DFT results

r²SCAN-D4/SMD//B3LYP-D4 run on the aqueous oxidation of the Ge-Ge bond of GeH(GeH3)(SiH3)-GeH3 (a cluster model of SiGe) by H2O2, 3 further explicit waters, etchant at 1 mol/L, one-step oxidation (remark: this method missed its lab check; B3LYP-D4 and ωB97M-V disagree, so the saddle may be misplaced; ωB97M-V's barriers for Ge and SiGe are far above those from measured etch rates) finished: Gibbs free energy barrier at 25 °C (largest rise from the reactants or any preceding minimum) = 114.6 kJ mol⁻¹, lg(k/s⁻¹) per bond from Eyring theory at 25 °C and c(etchant) = 1 mol/L = -7.3
DFT (LDA) run on ZrO2 with the monoclinic P21/c structure, Sc acceptors on 6.25% of the cation sublattice, O-site vacancies (1.56%) providing charge compensation, Zr30Sc2O63 SQS supercell, one configuration, matched to the polar phase's (001) plane at -3% biaxial strain, own lowest-energy orientation (remark: not checked against measurements) finished: tr(ε^S)/3 (static, relative) = 18.0, out-of-plane static permittivity at fixed strain, long axis along the film normal and twofold axis in plane = 15.7, mean optical dielectric constant = 5.29, smallest principal static relative permittivity, strain-clamped = 15.6, second-largest principal static permittivity at constant strain = 18.7, maximum principal value of the clamped static dielectric tensor (constant strain) = 19.8
transition-state theory on r²SCAN+rVV10 run on otherwise hydrogen-terminated Si(001)-2×1 surface, reaction F* + H* → HF(g) (recombinative desorption) at the two atoms of one dimer (Si-F and Si-H), cell area 2.36 nm² (remark: this method missed its lab check on barriers; the products lie above the transition state; the saddle may be that of another motion) finished: log10 of the barrier-crossing rate constant (k in s⁻¹) at 400 °C = -8.3, log10 of the barrier-crossing rate constant (k in s⁻¹) at 600 °C = -3.1, log10 of the barrier-crossing rate constant (k in s⁻¹) at 800 °C = 0.1, log10 of the barrier-crossing rate constant (k in s⁻¹) at 1000 °C = 2.3
B2GP-PLYP-D3(BJ)//ωB97X-D3(BJ) run on gaseous Mo(CO)(PH3), name: carbonyl(phosphine)molybdenum (remark: not checked against measurements; a ground state's spin is unsure; the neutral has a lower form) finished: vertical ionization potential = 6.67 eV, adiabatic ionization energy = 5.98 eV, vertical first electron affinity = 0.77 eV, adiabatic electron affinity EA_ad (anion undergoes rearrangement) = 2.27 eV
PBEsol ΔSCF on r²SCAN+rVV10 geometries run on α-cristobalite SiO2(101) with 4.9 Q³ silanols/nm², surface O atom (bonded to Si, and to Al of the adsorbate; 0.3 Å below the adsorbate-free surface's top heavy atom) beside the adsorbed product of the step O-AlMe2* + H → O-AlMe(CH2)* + H2 (earlier: AlMe3 monomer binds at O-H and loses Me as CH4), θ = 0.61 nm⁻² (remark: its lab check passed, but had no case like this; the product may have lower forms) finished: O 1s XPS binding energy referred to the vacuum level of the surface before adsorption and calibrated to a single measured peak = 536.74 eV, O 1s binding energy shift relative to the substrate peak = -1.20 eV
r²SCAN+rVV10 run on wurtzite GaN doped with 33.3% Sc on the cation sites, with the dopants aligned in continuous columns along the c axis, Ga32Sc16N48 supercell, zero stress finished: volumetric mass density = 5.123 g/cc, effective frequency of polar phonons polarized perpendicular to c = 541 cm-1, effective polar phonon frequency along the c axis = 477 cm-1
DFT-r2SCAN run on amorphous In-Ga-Zn oxide (In:Ga:Zn = 3:1:2), Zn atom (bonded to 4 O; 2.30 Å from the defect) at interstitial H (charge -1; as a hydroxyl; nearest metals Zn at 2.3 Å, Zn at 2.5 Å, In at 2.8 Å, In at 2.8 Å and Zn at 2.9 Å) (remark: not checked against measurements; a learned potential made the glass; it may ionize in a larger cell; metals trap two of the electrons, and in HSE06 such forms are almost never as stable as charge +1; without the cell's charged background, about 0.2 eV higher per unit of positive charge; with the core hole its sign may differ) finished: Zn 1s binding energy shift in the initial-state approximation, relative to the Zn mean in the pristine film = 0.26 eV, defect-induced initial-state shift in the Zn 1s binding energy of the same atom = 0.14 eV
ωB97M-V/SMD//B3LYP-D4 run on aqueous-phase acidic hydrolysis of the silicon–nitrogen bond by H3O⁺ in silicon nitride modeled as the Si(NHSiH3)2F-NHSiH3 cluster, associative pathway, 3 additional explicit waters, etchant concentration 1 mol/L (remark: this method missed its lab check; ωB97M-V's Si-N barriers are far below those from measured etch rates) finished: gas-phase electronic contribution to the activation free energy at 25 °C = -54.1 kJ mol⁻¹, continuum solvation correction ΔΔG_solv to the free-energy barrier at 25 °C = 35.5 kJ mol⁻¹, zero-point correction to the Gibbs free energy barrier at 25 °C = 10.6 kJ mol⁻¹, thermal enthalpy part of the Gibbs energy barrier at 25 °C = -0.2 kJ mol⁻¹, ΔG‡ − ΔH‡ at 25 °C (entropic term, −TΔS‡) = 54.8 kJ mol⁻¹
HSE06+rVV10 on r²SCAN+rVV10 geometries run on one Sn atom on free-standing pristine monolayer 1H-WS2, where it lands, in a periodic sheet of 81 atoms finished: E_HOMO vs. vacuum level on the side with the atom = -4.77 eV, lowest unoccupied level relative to vacuum on the atom side = -3.78 eV
harmonic transition-state theory on RPBE//rev-vdW-DF2 run on reaction Al(CH3CH(CH2)CH3)2(CH3)* → Al(CH3CH(CH2)CH3)2* + CH3* on Al-terminated Al3Ti(110) (remark: no saddle, as the path falls straight to the products; further bonds break past the saddle; the reactant is unbound in this method, so this means little) finished: log₁₀ of the forward rate constant kf (s⁻¹) at 200 °C = 12.1, log₁₀ of the forward rate constant kf (s⁻¹) at 300 °C = 12.2, log₁₀ of the forward rate constant kf (s⁻¹) at 400 °C = 12.2
r²SCAN+rVV10 run on chlorine-passivated silicon (001) 2×1 surface with one buried P atom just under the reaction site, reaction H2(g) + Cl* → H* + HCl(g) (exchange with a surface group; the two bonds swap partners) at a surface Si atom, 2.36 nm² supercell finished: ZPE shift of the forward reaction barrier, from the adsorbed state = 0.04 eV, difference in zero-point energy between the transition state and the separated reactants = 0.07 eV, zero-point energy correction to the adsorption energy before reaction = 0.03 eV, change in zero-point energy from the separated reactants to the separated products = 0.08 eV
ωB97M-V//r²SCAN+rVV10 run on CF4 adsorbed on the fluorinated α-Al2O3(0001) surface with a bridging F density of 15.3 nm⁻², non-dissociative adsorption, θ = 0.73 nm⁻² (remark: not checked against measurements) finished: energy of adsorption, negative when adsorption is favorable = -0.19 eV
DFT (LDA) run on rutile TiO2, (110) film clamped to the lattice of MoO2, space group Imma, the ideal rutile cell's axes a ≤ b (remark: not checked against measurements) finished: length of lattice vector a = 4.709 angstrom, unit cell parameter b = 4.709 angstrom, unit cell parameter c = 2.758 angstrom, formula-unit volume = 30.55 Å³, max(abs(α − 90°), abs(β − 90°), abs(γ − 90°)) = 2.6 degrees
r²SCAN-D4//rev-vdW-DF2 run on solid C12H26Br2N2Si (SMILES CC1C(C)N(C(C)(C)C)[Si](Br)(Br)N1C(C)(C)C), molecular crystal, sp. gr. P21/c, Z_prim = 4, one ordered configuration of the disordered crystal (remark: the same calculation in rev-vdW-DF2 missed its lab check on differences between like compounds) finished: static-lattice sublimation energy = 86.1 kJ mol⁻¹, ΔH_subl at 298 K (est., static energy less 2RT) = 81.1 kJ mol⁻¹, DFT-D4 dispersion term in the electronic sublimation energy = 61.2 kJ mol⁻¹
B3LYP-D4/C-PCM run on third saddle point on the path by which the OH⁻ anion cleaves the Si–N bond of the silicon nitride model compound Si(NH2)2F-NH2 in water, 3 further explicit waters, etchant at 1 mol/L, associative path; at this point: H transfer finished: Si–N(leaving group) distance = 1.731 angstrom, imag. freq. (abs. value) = 542 cm-1
DFT-r2SCAN run on a-InGaZnO4 (low density, 5.53 g/cc), O atom (bonded to 2 Ga and 2 Zn; 3.58 Å from the defect) at interstitial H (charge +1; as a hydroxyl; nearest metals Zn at 2.4 Å, Ga at 2.5 Å, Ga at 2.5 Å, In at 2.6 Å and In at 3.0 Å) (remark: not checked against measurements; a learned potential made the glass; without the cell's charged background, about 0.2 eV higher per unit of positive charge; with the core hole its sign may differ) finished: O 1s binding energy shift in the initial-state approximation, relative to the O mean in the pristine film = 0.66 eV, defect-induced initial-state shift in the O 1s binding energy of the same atom = 0.03 eV
DD-RSH-CAM run on β-Si3N4 in P63/m, Pd on Si's site (remark: less sure for a partly filled d or f shell; a charge may not be stable; the carriers may be the host's own) finished: trap level Et − Ev (2+/+) = 0.08 eV, trap depth Ec − Et (2+/+) = 6.80 eV
r²SCAN+rVV10//rev-vdW-DF2 run on adlayer of CH3O on Al-terminated γ-TiAl(110), supercell area of 1.37 nm² (remark: not checked against measurements; the surface itself rearranges; may be far too high, as forms that rebuild the surface were set aside; the slab's lower magnetic state isn't used) finished: adlayer energy of formation normalized per adsorbate, 12.4 adsorbates per nm², reference gases CH4, H2O and H2 = 0.22 eV
PBEsol + Boltzmann transport run on Ti2InC in P63/mmc (remark: the same calculation in r2SCAN missed its lab check) finished: phonon-limited electrical resistivity along a at 673 K = 22.3 micro-ohm cm, electron-phonon resistivity at 673 K along [001] = 103 micro-ohm cm, directionally averaged electron-phonon resistivity at 673 K = 30.1 micro-ohm cm
rev-vdW-DF2//r²SCAN+rVV10 run on pristine Cu(111), reaction Hf(NMe2)4 → Hf(NMe2)3* + NMe2* (Hf(NMe2)4 = tetrakis(dimethylamido)hafnium) at a full inhibitor layer of hexafluoroacetylacetone (enol) (bound by Hhfac → C5HO2F6* + ½ H2; 2.7 per nm²), surface cell area 1.48 nm² (remark: not checked against measurements; from a constrained structure, not a true saddle; the inhibitors move aside, over an unknown barrier) finished: transition-state energy relative to the separated reactants = 1.64 eV, reaction barrier from the adsorbed state = 2.14 eV
transition-state theory on r²SCAN+rVV10 (no better than guessing on published processes) run on bare W(110) versus amorphous Si3N4 with 4.3 NH2 and 4.3 NH per nm², initial uptake of bis(cyclopentadienyl)dimethylhafnium after the inhibitor acetic acid (100 Pa; a full layer wherever it stays), partial pressure of the precursor: 10 Pa (remark: this method missed its lab check on sticking probabilities; first steps on ideal surfaces, not a film's selectivity; one patch of a glass that a learned potential made; the slab has a lower form; this approach missed its lab check on selectivity; uptake on Si3N4 is rough; uptake on W(110) may be too low) finished: base-10 logarithm of the uptake rate on W(110) relative to Si3N4 at 150 °C = -66.1, base-10 logarithm of the uptake rate on W(110) relative to Si3N4 at 250 °C = -53.7, base-10 logarithm of the uptake rate on W(110) relative to Si3N4 at 350 °C = -45.2
PBE0-D3(BJ)//ωB97X-D3(BJ) run on dissociative electron attachment to gas-phase WCl5(AsH3) producing WCl5⁻ and AsH3 (remark: not checked against measurements) finished: reaction threshold energy from thermochemistry at 0 K = -2.73 eV
DFT-r2SCAN run on Al3Sc in Pm-3m, free-standing (110) slab, 0.72 nm thick,, 5 atomic layers, Al-terminated on both sides, ordered F adlayer of 4.2 atoms/nm² on the top surface, T = 300 K, transport along [001] (remark: not checked against measurements) finished: ballistic conductance per unit width for a Fermi level shift of -0.2 eV = 5.58 G₀/nm, ballistic conductance per unit width for a Fermi level shift of -0.1 eV = 6.08 G₀/nm, ballistic conductance per unit width for a Fermi level shift of +0.1 eV = 5.95 G₀/nm, ballistic conductance per unit width for a Fermi level shift of +0.2 eV = 5.27 G₀/nm
HSE06 on r²SCAN geometries run on amorphous In-Ga-Zn oxide (In:Ga:Zn = 1:3:6), Zn atom (neighbours O at 1.94, 1.97, 2.00 and 2.37 Å; nearest metal Ga at 2.84 Å; 2.07 Å from the defect) at an O vacancy (charge +1; the missing O was bonded to 1 Ga and 3 Zn; nearest metals Ga at 1.7 Å, Zn at 2.1 Å, Zn at 2.4 Å, Zn at 2.7 Å and Zn at 3.3 Å) (remark: not checked against measurements; a learned potential made the glass; the isotropic part lacks core polarization; this form is never the stable one in HSE06) finished: ⁶⁷Zn isotropic hf coupling = 28.1 MHz, ⁶⁷Zn HFC tensor principal value of least magnitude = 24.3 MHz, intermediate-magnitude ⁶⁷Zn A-tensor principal component = 28.0 MHz, principal value of A(⁶⁷Zn) with the largest magnitude = 32.0 MHz
r²SCAN+rVV10 run on bare Ir(111) surface, surface Ir atom (bonded to 9 Ir, and to Cl and W of the adsorbate; 0.2 Å above the adsorbate-free surface's top heavy atom; one of 2 alike) beside reacted WCl6 (split into Cl5W (on Ir) and Cl (on Ir)), θ = 0.98 nm⁻² (remark: other products may be lower) finished: d_min(Ir–Ir) = 2.67 angstrom, maximum Ir–Ir bond length = 2.81 angstrom, d(Ir–Cl_ads) = 2.42 angstrom, d(Ir–W_ads) = 2.73 angstrom
PBE0-D3(BJ) on r²SCAN+rVV10 geometries run on hydrogenated amorphous silicon carbonitride (SiCN:H) with 21% H (modelled as Si46N32C26H28), reaction Si-N + H2O → Si-OH + H-N of one molecule with one Si-N bond, at one 1.79 Å bond picked as typical, with the attacked Si bonded to 3 N and 1 C, and the leaving N to 3 Si at angles of 116° and 120° to the bond (remark: the glass is a bond-switching model; this glass's gap and easiest reactions may be those of defects; the attacked bond doesn't fully break) finished: computed Γ-point band gap of the product supercell = 4.68 eV
r²SCAN+rVV10 run on pristine W(110), reaction HfCl4 → HfCl3* + Cl* at a full inhibitor layer of 1-hexyne (bound by BuCCH → C6H9* + ½ H2; 5.4 per nm²), surface cell area 1.48 nm² (remark: not checked against measurements; other bonds change too; the inhibitors move aside, over an unknown barrier) finished: reaction energy from the separated reactants to the adsorbed products = 1.06 eV
DD-r²SCAN run on A-type La2O3, interstitial hydrogen atom, net magnetization 0 μB (q = +1), 1 μB (q = 0) (remark: one charge is never the lowest (negative U); from an extrapolated curve; such values missed their lab check) finished: ΔE_rel at q = 0, initial geometry q = +1 = 0.84 eV, S (q = 0, from the q = +1 geometry) = 25
rev-vdW-DF2 run on complex of Co_W and a nearby H adatom in unsupported monolayer 2H-WS2 (remark: not checked against measurements) finished: binding energy Eb (energy released on pairing) for neutral pair from neutral constituents = 2.34 eV
LC-ωPBE-D3(BJ)/SMD//B3LYP-D4 run on the aqueous cleavage of the Si-N bond of Si(NH2)2-NH in the ring Si(NH2)2NH(SiH2NH) (a cluster model of silicon nitride) by water (helped by H3PO4), 3 further explicit waters, etchant at 1 mol/L, associative path (remark: this method missed its lab check) finished: Gibbs free energy change from the separated reactants to the product complex at 25 °C = -159.9 kJ mol⁻¹
DFT-r2SCAN run on 4H-SiC in P63mc, interstitial O, 4H polytype, neutral (remark: its structure depends on the supercell's size) finished: shortest O–C interatomic distance = 1.41 angstrom, shortest O–Si interatomic distance = 1.58 angstrom, interatomic distance r_O–Si (2nd nearest Si) = 2.28 angstrom, O–Si distance (3rd nearest Si atom) = 2.31 angstrom, interatomic distance r(O–Si) to the 4th closest Si atom = 2.32 angstrom, interatomic distance r_O–C (2nd nearest C) = 2.32 angstrom
RPBE//rev-vdW-DF2 run on elementary step Mo(CO)3* + * → Mo(CO)2* + CO* on Mo(111) finished: Ea from the adsorbed reactant = 0.96 eV